Simulation summary

formation of Mo(OH)Cl4 from MoOCl3 and HCl via gas-phase addition
functional: ωB97M-V//ωB97X-D3(BJ)
remark: not checked against measurements
enthalpy change of the reaction at 298 K: 12.6 kJ mol⁻¹
Gibbs free energy of the products relative to the reactants at 100 °C and 1 bar: 68.4 kJ mol⁻¹
Gibbs free energy of the products relative to the reactants at 200 °C and 1 bar: 83.2 kJ mol⁻¹
Gibbs free energy of the products relative to the reactants at 300 °C and 1 bar: 97.8 kJ mol⁻¹
Gibbs free energy of the products relative to the reactants at 400 °C and 1 bar: 112.3 kJ mol⁻¹

abstraction reaction SiH2Cl2 + O → SiHCl2 + OH in the gas phase
functional: r2SCAN-D4//ωB97X-D3(BJ)
enthalpy change of the reaction at 298 K: -70.7 kJ mol⁻¹

gas-phase reaction Zr(iPr)Cl3 → ZrHCl3 + propene
functional: CCSD(T)//PBE0-D3(BJ)
remark: not checked against measurements
reaction enthalpy ΔHr at T = 298 K: 125.5 kJ mol⁻¹

gas-phase reaction Nb(N(CH3)2)5 → NbH(N(CH3)2)4 + CH3NCH2
functional: CCSD(T)//PBE0-D3(BJ)
remark: not checked against measurements
reaction enthalpy ΔrH at T = 298 K: 159.0 kJ mol⁻¹

gas-phase reaction AlH2(SH) → AlH + H2S
functional: PBE0-D3(BJ)
remark: not checked against measurements
reaction enthalpy ΔHr at T = 298 K: 234.7 kJ mol⁻¹
reaction entropy ΔSr (298 K, 1 bar): 125 J/(mol K)

the gas-phase reaction In(OEt)3 + HF → InF(OEt)2 + EtOH
functional: r2SCAN-D4//PBE0-D3(BJ)
remark: not checked against measurements
reaction enthalpy ΔHr at T = 298 K: -32.8 kJ mol⁻¹

the gas-phase oxidative addition RhH(CO)3 + H2O → RhH2(OH)(CO)3
functional: ωB97M-V//ωB97X-D3(BJ)
remark: this method missed its lab check on transition metals' reaction enthalpies; a species has a lower, rearranged form
enthalpy change of the reaction at 298 K: 76.6 kJ mol⁻¹
Gibbs free energy of the products relative to the reactants at 100 °C and 1 bar: 131.5 kJ mol⁻¹
Gibbs free energy of the products relative to the reactants at 200 °C and 1 bar: 146.3 kJ mol⁻¹
Gibbs free energy of the products relative to the reactants at 300 °C and 1 bar: 161.0 kJ mol⁻¹
Gibbs free energy of the products relative to the reactants at 400 °C and 1 bar: 175.4 kJ mol⁻¹

gas-phase reaction Al(CH3)3 + B(OH)(OSiH3)2 → Al(OB(OSiH3)2)(CH3)2 + CH4, second reactant: a molecular model of boron's hydroxyl; surface modeled: silica
functional: r2SCAN-D4//ωB97X-D3(BJ)
remark: not checked against measurements; the new group bends back onto the metal, which a surface may not allow
enthalpy change of the reaction at 298 K: -167.2 kJ mol⁻¹